Calculated properties

crystal	symmetry	system	method	result
In4SbBi3	Pmma	+6.75% shear strain between [100] and [001]	PBE	average distance from each atom to its closest neighbor 3.090 Å; shortest center-to-vertex distance in the Sb coordination polyhedron 3.052 Å; maximum first-shell bond length around antimony 3.058 Å
orthorhombic ordered W<sub>0.25</sub>Mo<sub>0.75</sub>Te<sub>2</sub>	Pmm2, No. 25	+2% biaxial strain in the (010) plane, other dimensions held	PBE0@PBE	calculated VBM–CBM gap 1.8 eV
AgIn	R-3m	-	optB88-vdW	near-Fermi-level density of states (DOS, window half-width ≈ 0.2 eV) 0.371 states/eV per atom; ⟨v<sub>F</sub>⟩ 11.67 10⁵ m/s; relative energy E<sub>rel</sub> (reference: P4/mmm structure) 0.66 meV atom⁻¹
monoclinic HfZrGe<sub>2</sub>O<sub>8</sub>	Pm, No. 6	-	MACE-MPA-0 (machine-learned potential)	ΔE<sub>f</sub> -2.6 eV per atom